Simulation summary

We ran PBE0 on Al<sub>B</sub> in h-boron nitride (P6<sub>3</sub>/mmc) (remark: some electrons of Al_B(-2) may be the host's own) and found that its metastable (−1/−2) charge transition level above the VBM is 5.53 eV.